compound  space group  functional  result
marcasite lithium superoxide  Pnnm, no. 58  r2SCAN, harmonic  min ω_opt(Γ) (r2SCAN, < 0 if imaginary) 158 cm⁻¹; ω_max(Γ) (r2SCAN, no LO-TO splitting) 1247 cm⁻¹; lowest cell-doubling phonon frequency (r2SCAN, negative if imaginary) 103 cm⁻¹; r2SCAN most negative phonon frequency (0 if no imaginary modes) 0 cm⁻¹; upper limit of the r2SCAN phonon spectrum 1247 cm⁻¹; centre of gravity of the r²SCAN vibrational density of states 391 cm⁻¹
Mo3Te2Se4  C2/c, no. 15  r2SCAN+rVV10  bulk modulus 44 GPa
Y2NBr2  P-3m1, no. 164  r²SCAN  bulk modulus 32 GPa
Sc4InSe6  Cmcm, no. 63  r²SCAN  formation enthalpy -1.68 eV atom⁻¹